Computed values

When hexagonal BaO (baria) (P6_3/mmc) (started as wurtzite) is calculated with DFT-LDA, the energy relative to the rock-salt phase is 46.19 meV atom⁻¹. We ran r2SCAN meta-GGA on orthorhombic TaNb2HfN4 (Pmm2) (on the lattice of TaNb2VN4) and found that its mean distance to the closest neighbouring atom is 2.180 angstrom and its mean Hf-site bond distance (CN = 6) is 2.211 angstrom.